Calculated properties

[HSE06 hybrid DFT] C₉H₉BrO (P2₁/c): calculated band gap = 5.0 eV